compound & case & theory & remark & energy difference between substitutional Pd and the most stable state of Pd there [eV] & substitutional palladium–copper vacancy pair energy relative to the most stable palladium state there [eV] \\
\hline
Pd diffusion along the coincidence interface of Cu(111) with N-terminated TiN(111) & matched at 4:3 surface cells, rotated by 30°, TiN strained by -2.4% and -2.4% & r2SCAN & this method missed its lab check; an idealized interface & 0.00 & 0.25 \\